First-principles data

[Mn(C3H3O4)(H2O)4]+ (solvent: water), octahedral, sextet, ligand bound by 2 carboxyl O, protonated at carboxyl O; ligand, in any protonation state: malonate by ωB97M-V/SMD//B3LYP-D4 with no outer waters -> lowest Mn–O(carboxyl) Wiberg bond index 0.14, largest manganese–carboxyl oxygen Wiberg bond order 0.21, minimum manganese–water Wiberg bond index 0.14, highest Wiberg bond index (WBI) between Mn and a coordinated water molecule 0.15